(111)-oriented half-Heusler NiScSb surface, Sb termination above Ni and, on the other side, Sc termination above Ni / r2SCAN / mean surface energy: 1.76 J/m² / mean tensile surface stress averaged over directions: 0.9 N/m
Ta14AuS2 (R-3), (10-11) surface, ending in half a plane of Ta over Au and, on the other side, ending in half a plane of Ta over Ta and Ta / r2SCAN / mean surface energy: 2.48 J/m² / mean tensile surface stress averaged over directions: 2.9 N/m
Mn3Ge5 (P-4n2), (001) surface, ending in MnGe2 over Mn and, on the other side, ending in Mn over 2 Ge / r2SCAN / mean surface energy: 1.06 J/m² / mean tensile surface stress averaged over directions: 0.0 N/m
Na6CoS4 (P63mc), (0001) surface, ending in half a plane of Na over 3 Na and S and, on the other side, ending in half a plane of Na over Co / r2SCAN / mean surface energy: 0.49 J/m² / mean tensile surface stress averaged over directions: -0.1 N/m
(100)-oriented Ga5RhU surface (#123), URhGa2 termination above 3 Ga and, on the other side, 3 Ga termination above URhGa2 / r2SCAN / mean surface energy: 1.40 J/m² / mean tensile surface stress averaged over directions: 1.3 N/m
(100)-oriented L21 GaTaNi2 surface, 2 Ni termination above TaGa and, on the other side, TaGa termination above 2 Ni / r2SCAN / mean surface energy: 2.58 J/m² / mean tensile surface stress averaged over directions: 3.6 N/m
(11-20)-oriented Al3Ni2Tm surface (#191), a half layer of Al termination above Al and, on the other side, a half layer of Al termination above Tm3Ni2Al / r2SCAN / mean surface energy: 1.82 J/m² / mean tensile surface stress averaged over directions: 1.7 N/m
(201)-oriented Ti4CO5 surface (#12), O termination above Ti and Ti and, on the other side, O termination above O, Ti and Ti / r²SCAN+U / mean surface energy: 1.15 J/m² / mean tensile surface stress averaged over directions: -0.3 N/m
SmPt4In (F-43m), (111) surface, ending in half a plane of In over Pt and, on the other side, ending in half a plane of In over 3 Pt / r2SCAN / mean surface energy: 1.39 J/m² / mean tensile surface stress averaged over directions: 1.7 N/m
(001)-oriented Co9Si4B2 surface (#121), 2 Si termination above 8 Co and, on the other side, CoB2 termination above 2 Si / r2SCAN / mean surface energy: 2.16 J/m² / mean tensile surface stress averaged over directions: 1.0 N/m
ScOsGe (P-62m), (11-20) surface, ending in 2 Sc over Os and, on the other side, ending in Sc over 3 Ge / r2SCAN / mean surface energy: 2.38 J/m² / mean tensile surface stress averaged over directions: 2.8 N/m
(0001)-oriented BiSbTe3 surface (#160), Te termination above Sb and, on the other side, Te termination above Bi / r²SCAN+rVV10 / mean surface energy: 0.16 J/m² / cleavage energy: 20.3 meV/Å² / mean tensile surface stress averaged over directions: 0.2 N/m
(10-11)-oriented Mg2La surface (#194), a half layer of Mg termination above Mg and, on the other side, a half layer of Mg termination above La / r2SCAN / mean surface energy: 0.88 J/m² / mean tensile surface stress averaged over directions: 0.6 N/m
BaCu9Ge4 (I4/mcm), (001) surface, ending in Ba over 2 Cu and, on the other side, ending in 2 Cu over 2 Ge / r2SCAN / mean surface energy: 1.08 J/m² / mean tensile surface stress averaged over directions: 1.5 N/m
(21-3)-oriented Ti3Sc4O12 surface (#1), Sc2Ti2O7 termination above Sc2TiO5 and, on the other side, Sc2TiO5 termination above Sc2Ti2O7 / r2SCAN / mean surface energy: 1.28 J/m² / mean tensile surface stress averaged over directions: 1.3 N/m
(10-10)-oriented Pt2ScLaSi2 surface (#164), LaSc termination above PtSi and, on the other side, PtSi termination above PtSi / r2SCAN / mean surface energy: 1.82 J/m² / mean tensile surface stress averaged over directions: 0.4 N/m
Sr8Rh5 (Pm-3m), (110) surface, ending in Sr4Rh3 over Sr4Rh2 and, on the other side, ending in Sr4Rh2 over Sr4Rh3 / r2SCAN / mean surface energy: 0.68 J/m² / mean tensile surface stress averaged over directions: 0.7 N/m
(001)-oriented AuMn surface (#123), Au termination above Mn and, on the other side, Mn termination above Au / r2SCAN / mean surface energy: 1.47 J/m² / mean tensile surface stress averaged over directions: 1.4 N/m
(01-12)-oriented Ni2Fe3SnP6O24 surface (#146), a half layer of Ni termination above 2 O and, on the other side, a half layer of Ni termination above 2 O and 4 O / r2SCAN / mean surface energy: 0.60 J/m² / mean tensile surface stress averaged over directions: 0.2 N/m
(100)-oriented cubic perovskite HgCsF3 surface, CsF termination above HgF2 and, on the other side, HgF2 termination above CsF / r2SCAN / mean surface energy: 0.29 J/m² / mean tensile surface stress averaged over directions: 0.0 N/m
(001)-oriented Au2AgPd surface (#123), PdAg termination above 2 Au and, on the other side, 2 Au termination above PdAg / r2SCAN / mean surface energy: 1.26 J/m² / mean tensile surface stress averaged over directions: 1.9 N/m
(001)-oriented ordered Ba0.5Sr0.5TiO3 surface (#123), BaO termination above TiO2 and, on the other side, TiO2 termination above SrO / r2SCAN / mean surface energy: 1.11 J/m² / filled surface states above valence top: 1.03 eV / mean tensile surface stress averaged over directions: 2.4 N/m
Co3SnB (Pm-3m), (111) surface, ending in B over Co3Sn and, on the other side, ending in Co3Sn over B / r2SCAN / mean surface energy: 1.88 J/m² / mean tensile surface stress averaged over directions: 2.6 N/m
(011)-oriented Ni11Zn2O13 surface (#71), a half layer of Zn termination above O, Ni, O, Ni, O, Ni, O and Zn and, on the other side, a half layer of Zn termination above O, Ni, O, Ni, O, Ni, O and Ni / r²SCAN+U / mean surface energy: 1.28 J/m² / filled surface states above valence top: 0.45 eV / empty surface states below conduction bottom: 0.73 eV / mean tensile surface stress averaged over directions: 2.5 N/m
Mg3Te2Se (Cc), (010) surface, ending in Mg over Te and, on the other side, ending in MgTeSe over Mg / r²SCAN+rVV10 / mean surface energy: 0.51 J/m² / filled surface states above valence top: 0.11 eV / mean tensile surface stress averaged over directions: 0.2 N/m
(010)-oriented Al22Mo5 surface (#43), Al termination above Al and Mo and, on the other side, Al termination above Al and Al / r2SCAN / mean surface energy: 1.43 J/m² / mean tensile surface stress averaged over directions: 0.9 N/m
(100)-oriented CuRh2Ge surface (#225), CuGe termination above 2 Rh and, on the other side, 2 Rh termination above CuGe / r2SCAN / mean surface energy: 2.30 J/m² / mean tensile surface stress averaged over directions: 1.5 N/m
(0001)-oriented RhSc6Te2 surface (#189), Sc3Te2 termination above Sc3Rh and, on the other side, Sc3Rh termination above Sc3Te2 / r2SCAN / mean surface energy: 1.18 J/m² / mean tensile surface stress averaged over directions: 0.8 N/m
(10-11)-oriented SnNi2BiO6 surface (#146), a half layer of Bi termination above O / r2SCAN / mean surface energy: 1.17 J/m² / mean tensile surface stress averaged over directions: 1.2 N/m
(20-1)-oriented Al3Cu2Ca2 surface (#12), Al termination above Cu and, on the other side, 2 Ca termination above Al / r2SCAN / mean surface energy: 1.05 J/m² / mean tensile surface stress averaged over directions: 0.2 N/m
Ba4Zr3TiO12 (P4/mmm), (001) surface, ending in BaO over TiO2 and, on the other side, ending in ZrO2 over BaO, ZrO2, BaO and ZrO2 / r2SCAN / mean surface energy: 1.06 J/m² / filled surface states above valence top: 0.70 eV / empty surface states below conduction bottom: 0.19 eV / mean tensile surface stress averaged over directions: 1.6 N/m
NiPt3 (P4/mmm), (100) surface, ending in NiPt over 2 Pt and, on the other side, ending in 2 Pt over NiPt / r2SCAN / mean surface energy: 2.20 J/m² / mean tensile surface stress averaged over directions: 2.1 N/m